{"compound": "Y24Al7RuO48", "space_group": "Cm", "method": "r2SCAN", "computed band gap [eV]": 1.18}